Formula; System; Functional; Remark; Quadrupole coupling C_Q of ¹⁷O [MHz]
reduced-density amorphous InGaZnO4 (ρ = 5.53 g cm⁻³); "O atom (bonded to 2 In, 1 Ga and 1 Zn; 3.87 Å from the defect) at interstitial H (charge -1; as H on metal; nearest metals In at 1.9 Å, In at 2.0 Å, In at 3.6 Å, In at 3.7 Å and In at 3.7 Å)"; LAK on r2SCAN geometries; "such values missed their lab check; a learned potential made the glass; usually not the lowest form at this charge"; -2.30